Simulation summary

## tetragonal PtPd2Cd (space group P4/mmm)
WC results
remark: doubtful
average Fermi velocity: 3.657 10⁵ m/s

## tetragonal ScNb2Zn (space group P4/mmm)
LAK results
remark: doubtful
average Fermi velocity: 2.637 10⁵ m/s

## tetragonal SrAlLaIn (space group P4mm)
r²SCAN results
remark: doubtful
average Fermi velocity: 4.823 10⁵ m/s

## cubic PdCd (space group Pm-3m)
TM results
remark: doubtful
average Fermi velocity: 7.777 10⁵ m/s

## TiZn3 (space group P4/mmm)
DFT-LDA results
remark: doubtful
average Fermi velocity: 5.021 10⁵ m/s

## Sr2RhGa (space group R3m)
GAM results
remark: doubtful
average Fermi velocity: 4.027 10⁵ m/s

## L12 TiPd3 (space group Pm-3m), +1.5% equibiaxial strain in (111)
HSE results
average Fermi velocity: 3.091 10⁵ m/s
elastic strain energy: 7.742 meV per atom
avg. in-plane stress (+ = tension): 5.381 GPa

## TaZnSi2 (space group P4/mmm), on the lattice of TaZnAl2
MS1 results
remark: doubtful
average Fermi velocity: 5.422 10⁵ m/s

## tetragonal Ni2CuGa (space group P4/mmm), strained +6.75% in shear between [110] and [001]
WC results
remark: doubtful
average Fermi velocity: 3.827 10⁵ m/s

## Y2InAl (space group Amm2)
DFT-LDA results
remark: doubtful
average Fermi velocity: 2.689 10⁵ m/s

## tetragonal MgPt2In (space group P4/mmm)
MS2 results
remark: doubtful
average Fermi velocity: 9.612 10⁵ m/s

## LaNi2Ge (space group R-3m)
rSCAN results
average Fermi velocity: 4.354 10⁵ m/s

## orthorhombic NbAu (space group Pmma)
DFT-LDA results
remark: doubtful
average Fermi velocity: 4.199 10⁵ m/s

## tetragonal AgGa2Ge (space group P4/mmm), in the MgGa2Ge lattice
HSE results
remark: doubtful
average Fermi velocity: 12.00 10⁵ m/s

## MgMoRh2 (space group P4/mmm)
WC results
remark: doubtful
average Fermi velocity: 4.918 10⁵ m/s

## PtZn2Ga (space group P4/mmm)
vdW-DF3-opt1 results
remark: doubtful
average Fermi velocity: 9.769 10⁵ m/s